Fe5Ge in #164, ε_biax = +1% in the (11-20) plane by mBEEF → net magnetization 2.0 Bohr magnetons per atom
HfZr2SiC4 in #156 by HSE06 → computed bandgap 1.7 eV
Al7P4Sb3 in #160 by PBEsol → mean atomic volume 24 A^3/atom
Ti4TaCrGe4 in P3m1 by PET-OMat-S (machine-learned potential) → enthalpy of formation 0.1 eV/atom
manganese aluminum boride MAB phase in #65 by PBEsol+DMFT → largest screened d-shell local moment in the paramagnetic phase 0.486 Bohr magnetons, largest instantaneous d-electron local moment 1.872 Bohr magnetons, quasiparticle mass renormalization 1.649
CrCu5 in #65 by MACE-MPA-0 (machine-learned potential) → enthalpy of formation 0.2 eV/atom
Mg3Cd2HgTe6 in #8, -3% uniaxial deformation along [100] by vdW-DF2 → computed lowest direct bandgap 0.804 eV
LiIrS2 in #164 by r²SCAN → bulk modulus B0 81 GPa